Simulation summary

Crystal  System  Functional  Remark  E_sub (Ag replacing Ti, solid Ag and Ti as references) [eV]
Si/Ti-terminated C54-TiSi2(131) with one Ti atom at 4.6 Å depth replaced by Ag  a < b < c setting  r2SCAN+rVV10 on rescaled rev-vdW-DF2 geometries  the same calculation in rev-vdW-DF2 missed its lab check on pure metals  3.28